Computed values

Compound & Symmetry & System & Functional & Remark & Result \\
\hline
Ga2AlNP2(100) slab & I-4m2 & film thickness 5.5 Å & AM05 & doubtful: it includes the strain energy of another functional's geometry & surface energy γ 0.99 J/m^2 \\
Co3Si(100) slab & I4/mmm & film thickness 7.1 Å & HSE06 hybrid DFT & doubtful: it includes the strain energy of another functional's geometry & surface energy γ 0.85 J/m^2 \\
Sc3AuAl2 & P4/mmm & - & r2SCAN meta-GGA & - & incompressibility 91 GPa \\
Fe5Pt4Ni(110) slab & Pmmm & film thickness 4.3 Å & r2SCAN meta-GGA & doubtful & DOS spin polarization near EF -65.55 % \\
TiPt2S2Se4 & P-3m1 & neutral Se-on-S antisite, 36-atom cell, from the pure elements & rVV10 & - & formation energy 0.39 eV \\
Ni9Ga2As & P4/mmm & neutral C interstitial, 48-atom cell & optPBE-vdW & - & electronic density of states near the Fermi level (within about 0.4 eV) 0.760 states/eV per atom; net magnetic moment of the simulation cell (spin only) 0.000 Bohr magnetons; largest atomic spin magnetic moment 0.000 Bohr magnetons \\
MoO2 & - & slab model of the (111) surface, thickness ≈ 8 Å, Se substituted for the outermost O & MGGAC & - & net magnetic moment μ 0.21 μB/atom \\
AsSeCl & P3m1 & two-dimensional crystal, 1 ML & HSE06+D3(BJ) & - & average electron effective mass 0.21 mₑ \\
Ca3SiO & Imma & Bi atom occupying a Si lattice site (Bi_Si), 1 in every 8 substituted & AM05 & doubtful: it includes the strain energy of another functional's geometry & substitutional energy -0.79 eV \\
MnRh2Al3(101) slab & P4/mmm & film thickness 11.2 Å & PET-OMat-S (machine-learned potential) & - & surface energy γ 2.14 J/m^2 \\
Sr8Cu7Pd & Pmm2 & pair in the middle configuration & r2SCAN+SOC & - & electronic density of states near the Fermi level (within about 0.4 eV) 0.568 states/eV per atom \\
Fr2HgF2Cl2(100) slab & I4/mmm & film thickness 12.4 Å & DFT (PBEsol) & - & ionization energy 5.38 eV \\